Simulation summary

| Formula | Space group | System | Theory | Index of refraction at λ = 589 nm (if hν is below the direct bandgap) | Refractive-index anisotropy Δn at 589 nm (when below the direct energy gap) |
|---|---|---|---|---|---|
| rhombohedral IrAg2LiF6 | R-3 | gap: HSE06, wavelength: 589, thickness: 500 | r2SCAN with independent particles and HSE06's gap, at 589 nm | 1.77 | 0.009 |
| orthorhombic TiP2S6 | Fdd2 | gap: G0W0, wavelength: 589, thickness: 500 | r2SCAN with independent particles and G0W0's gap, at 589 nm | 2.61 | 0.420 |